When the initial uptake of (cyclopentadienyl)tris(dimethylamido)hafnium after the inhibitor 1,2,4-triazole (100 Pa; a layer with a one-molecule gap in each cell wherever it stays) on bare Cu(111) surface relative to amorphous SiO2 with 4.1 OH nm⁻² (P_prec = 10 Pa) is calculated with transition-state theory on optB88-vdW//r²SCAN+rVV10 (no better than guessing on published processes) (remark: r2SCAN+rVV10 missed its lab check on sticking probabilities; first steps on ideal surfaces, not a film's selectivity; one patch of a glass that a learned potential made; the slab has a lower form; this approach missed its lab check on selectivity; uptake on Cu(111) may be too high), the log10 of the ratio of the uptake rate on Cu(111) to that on SiO2 at 150 °C is 0.0 and the log10 of the ratio of the uptake rate on Cu(111) to that on SiO2 at 250 °C is -0.1.